First-principles data

At the r2SCAN on HSE06 geometries level, the Ge_Si–H_i complex in 4H-carborundum (4H, Si(k) site, q = 0, S = 1/2, approx. Cs symmetry) (remark: this charge is never the stable one) shows a total spin-up minus spin-down population of the C atoms of 0.36 electrons, a total spin-up minus spin-down population of the Ge atoms of 0.00 electrons, a total spin-up minus spin-down population of the H atoms of 0.47 electrons and a total spin-up minus spin-down population of the Si atoms of 0.16 electrons.